Calculated properties

Formula	Space group	System	Theory	Remark	Formation energy [eV per atom]	experiment
trigonal La3LuO9Sc2	P3m1	-	SCAN	doubtful: it includes the strain energy of another functional's geometry	-3.70	-
orthorhombic CoHf4	Ibam	-	MACE-MPA-0 (machine-learned potential)	-	-0.12	-
cubic O3PbTa	Pm-3m	-	DFT (r2SCAN)	-	-2.25	-
orthorhombic AlNiW	Cmmm	-	DFT-PBEsol	-	-0.16	-
hexagonal SeTe	P63/mmc	-	RPA@r²SCAN	doubtful: it includes the strain energy of another functional's geometry	0.28	-
monoclinic Ca3Ge6Mg	Pm	-	PET-OMat-S (machine-learned potential)	-	-0.25	-
hexagonal BaHITe	P63mc	-	hybrid DFT (HSE06)	-	-1.18	-
tetragonal Fe7InN2	P4/mmm	-	PET-OMat-S (machine-learned potential)	-	-0.07	-
CdSnO2	Imma	-	rVV10	-	-1.15	-
LaNi3PtGa6	Amm2	-	DFT (r2SCAN)	-	-0.57	-
cubic Pb2ScNbO6	Fm-3m	-	DFT (r2SCAN)	-	-2.54	-
Ga3Hg3Se4Te2	-	free-standing 2D crystal	DFT (LDA)	doubtful: it includes the strain energy of another functional's geometry	-0.13	-
trigonal C4HfSiTi2	P3m1	-	DFT-PBEsol	-	-0.16	-
Sn2Ge2C3	R3m	-	DFT (r2SCAN)	-	0.85	-
monoclinic Au2GeHgS3Se	Cm	-	hybrid DFT (HSE06)	doubtful: it relaxed to a cell whose proportions differ from the given one's by over 8%	-0.16	-
Sc2S2Te	Immm	-	hybrid DFT (HSE06)	-	-1.92	-
triclinic BiCu2F8Sr	P-1	-	SevenNet-l3i5 (machine-learned potential)	-	-2.37	-
orthorhombic Au2CdGeSe2Te2	Fmm2	-	AM05	doubtful: it includes the strain energy of another functional's geometry	-0.12	-
tetragonal Ni3Ta2	P4/nmm	-	rSCAN	doubtful: it includes the strain energy of another functional's geometry	-0.28	-
Ti2FePt9	P4/mmm	-	DFT-PBEsol	not the ground state	-0.66	-
orthorhombic Al3Ru5	Cmmm	-	mBEEF	doubtful: it includes the strain energy of another functional's geometry	-0.54	-
trigonal Ag3Au3In5Pt	P3m1	-	hybrid DFT (HSE06)	-	-0.07	-
Pb2Zn2S3Te	R3m	-	DFT (r2SCAN)	-	-0.59	-
rock-salt HgS	Fm-3m	-	PET-OMat-S (machine-learned potential)	-	0.04	HgS (P3121): formation enthalpy -0.302 eV/atom (298 K, red form)
rhombohedral NbNi4	R-3m	-	hybrid DFT (HSE06)	doubtful: the cell isn't fully relaxed	0.09	-
tetragonal CuGa4La2Pd3	P-4m2	-	rMS-RPBEl	doubtful: it includes the strain energy of another functional's geometry	-0.78	-
rhombohedral BaH3Ra2Sc3Si3	R3	-	DFT (r2SCAN)	-	-0.51	-
orthorhombic HgMg3Se4	Pmm2	-	DFT (r2SCAN)	-	-1.16	-
orthorhombic Ag5Pt5Sn2	Pmmm	-	DFT (r2SCAN)	-	-0.11	-
In5BP4Sb2	Cm	-	MACE-MPA-0 (machine-learned potential)	-	-0.01	-
tetragonal Ag4Ba2CuGe3	P-4m2	-	DFT (LDA)	doubtful: it includes the strain energy of another functional's geometry	-0.26	-
tetragonal AgFe2SbTe4	I-42m	-	hybrid DFT (HSE06)	not the ground state	-0.15	-